Computed values

Compound & Space group & System & Method & Surface energy σ [J m-2] \\
\hline
LaNi4Zn2 & I4/mmm & (1 0 1) facet, 11.7 Å thick film & r2SCAN & 1.56 \\